When CsNa2YCl6 (R3) is calculated with DFT (PBEsol), the low-frequency dielectric constant is 6.6. When GeN2Ti3 (P63/mmc) is calculated with optB88-vdW (remark: doubtful: it includes the strain energy of another functional's geometry), the formation enthalpy is -1.54 eV/atom. When Mn3Si (P4/mmm) is calculated with DFT (PBEsol), the formation enthalpy is -0.31 eV/atom. As measured, Mn3Si (Fm-3m) has a formation enthalpy of -103 kJ/mol (298 K). When BaY2ZnSe5 (I4/mcm) is calculated with HSE06 hybrid DFT, the calculated E_gap is 1.38 eV. When AgCuHgS4Sn (I-4) (+1% (100) biaxial strain) is calculated with DFT (PBEsol), the cell volume per atom is 22.4 Å^3/atom. We ran HSE06 hybrid DFT on BaCaMg2 (C2/m) and found that its cell volume per atom is 36.8 Å^3/atom. We ran optB88-vdW on AgCuAl2Te4 (I-4) (+2% biaxial strain in the (100) plane) and found that its cell volume per atom is 30.7 Å^3/atom. When MoN2Ti2V (Imm2) (uniaxial [001] strain of -1%) is calculated with r2SCAN+rVV10, the DOS near E_F (about ±0.2 eV) is 0.644 states/eV per atom, the strain energy is 0.716 meV per atom and the uniaxial stress σ (positive in tension) is -1.963 GPa. We ran PET-OMat-S (machine-learned potential) on TaWIr6 (P-6m2) and found that its K_0 is 328 GPa. We ran PET-OMat-S (machine-learned potential) on AgNiSn (P42/mmc) and found that its lowest Γ-point phonon frequency excluding acoustic modes (imaginary reported as negative) is 23.48 1/cm. When ordered Mg0.8Zn0.2O (Immm) (under 8 GPa) is calculated with HSE06+BSE, the exciton binding energy (lowest direct state) is 0.544 eV and the BSE refractive index at 589 nm is 1.848. We ran DFT (PBEsol) on Ag2AuCa3Pt3Sr3 (C2) (+2.4% (100) biaxial strain, out-of-plane dimension fixed) (remark: without LO-TO splitting) and found that its highest Γ-point phonon frequency is 172 1/cm. When ordered GaTe0.75Se0.25 (P3m1) (under 1.5 GPa) is calculated with HSE06+D3(BJ), the calculated direct gap E_g,dir is 0.980 eV. We ran DFT (PBEsol) on α-TeO2 (P41212) (-1.2% uniaxial strain along [100]) and found that its strain energy is 0.173 meV per atom and its uniaxial stress σ (positive in tension) is -0.310 GPa. We ran DFT-LDA on Cd2Hg2STe3 (Pmm2) (remark: doubtful: it includes the strain energy of another functional's geometry) and found that its formation enthalpy is -0.27 eV/atom. We ran HSE06 hybrid DFT on CsAu (Fm-3m) and found that its calculated direct gap E_g,dir is 2.645 eV. We ran r2SCAN+D3(BJ) on Sr2SCl2 (R-3m) and found that its formation enthalpy is -2.70 eV/atom. We ran SCAN+rVV10 on Hf4N (Pm-3m) (uniaxial [001] strain of -2.25%) and found that its DOS near E_F (about ±0.2 eV) is 0.820 states/eV per atom, its strain energy is 5.239 meV per atom and its uniaxial stress σ (positive in tension) is -4.726 GPa. We ran DFT (PBEsol) on Co3Mn (R-3m) (remark: doubtful) and found that its longitudinal acoustic velocity (polycrystalline average) is 6.453 km s⁻¹, its polycrystalline transverse sound velocity is 3.740 km s⁻¹ and its Debye temperature derived from elastic moduli is 570.0 K. We ran HSE06 hybrid DFT on Ge2S3Se (Pm) (on the lattice of Hf2S3Se) and found that its calculated E_gap is 1.05 eV. When NaO3 (P21) (under 20 GPa) is calculated with r2SCAN meta-GGA (remark: without LO-TO splitting), the highest Γ-point phonon frequency is 1127 1/cm. When AgBi2In2Pd (F222) is calculated with HSE06 hybrid DFT (remark: without LO-TO splitting), the highest Γ-point phonon frequency is 146 1/cm. When CuNiSi2Ti (I-4m2) (in the unit cell of ZrNiCuSi2) is calculated with LAK, the DOS near E_F (about ±0.2 eV) is 0.367 states/eV per atom. We ran MACE-MPA-0 (machine-learned potential) on Ca2O7SrZr2 (I4/mmm) and found that its formation enthalpy is -3.25 eV/atom.